According to r²SCAN+rVV10, a freestanding (100)-oriented tetragonal Hf0.5Zr0.5O2 (P42/nmc) thin film with a thickness of 12 cation layers (orientation given in the axes of a 3.6 × 3.6 × 5.2 Å cell, Hf planes alternating with Zr planes, both faces clean) (remark: this method missed its lab check; it may have no barrier to the lower form; only metastable) has a deviation of the cation interplanar spacing d_1,2 from its bulk value (planes indexed from the higher-vacuum-level surface) of -17.0 %, a deviation of the cation interplanar spacing d_2,3 from its bulk value (planes indexed from the higher-vacuum-level surface) of 10.7 %, a deviation of the cation interplanar spacing d_3,4 from its bulk value (planes indexed from the higher-vacuum-level surface) of -4.4 %, a deviation of the cation interplanar spacing d_4,5 from its bulk value (planes indexed from the higher-vacuum-level surface) of 4.1 %, a deviation of the cation interplanar spacing d_5,6 from its bulk value (planes indexed from the higher-vacuum-level surface) of -4.5 % and a deviation of the cation interplanar spacing d_6,7 from its bulk value (planes indexed from the higher-vacuum-level surface) of 7.1 %.
According to r²SCAN+rVV10, a freestanding (112)-oriented tetragonal ZrO2 (P42/nmc) thin film with a thickness of 8 cation layers (reference cell for hkl: 3.6 × 3.6 × 5.2 Å, adsorbate loading per face: 1 H2O per 37 Å²) (remark: not checked against measurements; it may have no barrier to the lower form; only metastable) has a Δd_1,2/d_bulk (cation layers counted from the surface, average of both surfaces) of -7.8 %, a Δd_2,3/d_bulk (cation layers counted from the surface, average of both surfaces) of 3.8 %, a Δd_3,4/d_bulk (cation layers counted from the surface, average of both surfaces) of 0.3 % and a Δd_4,5/d_bulk (cation layers counted from the surface, average of both surfaces) of -0.8 %.
At the r²SCAN+rVV10 level, an isolated slab with 12 metal-atom layers built from bulk ferroelectric Pca21 HfO2 in the (101) orientation (polar c axis, F⁻ adsorption on the positive face and F-for-O substitution on the negative face, 1 of each per 36 Å² surface cell) (remark: not checked against measurements) shows a relative change in interlayer spacing from the bulk value for cation layers 1 and 2 (layer 1 at the positive face of the polarisation) of -8.7 %, a relative change in interlayer spacing from the bulk value for cation layers 2 and 3 (layer 1 at the positive face of the polarisation) of 0.7 %, a relative change in interlayer spacing from the bulk value for cation layers 3 and 4 (layer 1 at the positive face of the polarisation) of 0.4 %, a relative change in interlayer spacing from the bulk value for cation layers 4 and 5 (layer 1 at the positive face of the polarisation) of -0.2 %, a relative change in interlayer spacing from the bulk value for cation layers 5 and 6 (layer 1 at the positive face of the polarisation) of -0.4 % and a relative change in interlayer spacing from the bulk value for cation layers 6 and 7 (layer 1 at the positive face of the polarisation) of 0.1 %.